{"compound": "SrPd2Ge2", "space_group": "I4/mmm", "method": "r²SCAN", "bulk resistivity at room temperature [μΩ cm]": 31.4}
{"compound": "HfTaRh6", "space_group": "P4/mmm", "method": "PBEsol", "bulk resistivity at room temperature [μΩ cm]": 8.6}
{"compound": "ZrIrIn5", "space_group": "P4/mmm", "method": "PBEsol", "bulk resistivity at room temperature [μΩ cm]": 27.7}
{"compound": "Nb3Pd", "space_group": "Pm-3n", "method": "r²SCAN", "remark": "doubtful", "bulk resistivity at room temperature [μΩ cm]": 211.2}